Simulation summary

| crystal | space group | method | result |
|---|---|---|---|
| Ta2Te3 | P21/m | r²SCAN+rVV10 | σ_abs/V for a small spherical nanoparticle in water at λ = 400–700 nm 10 μm²/μm³; σ_abs/V for a small spherical nanoparticle in water at λ = 700–1350 nm 4.5 μm²/μm³ |
| Ge7Si9 | P1 | DFT (r2SCAN) | hull distance 8 meV atom⁻¹; cohesive energy 4.32 eV/atom; theoretical density 3.73 g cm⁻³ |
| PbNi2GeO6 | R3 | r²SCAN+U | effective mass of electrons in the (001) plane 0.30 m0; electron effective mass me* along the c direction 0.28 m0 |
| Ca6Sb3O2 | I4/mmm | r²SCAN+rVV10 | electronic DOS at the Fermi energy 0.43 per eV per atom |